| Crystal | Symmetry | System | Theory | Surface energy [J/m²] |
|---|---|---|---|---|
| IrZr2 | #140 | (111) face | r²SCAN | 2.06 |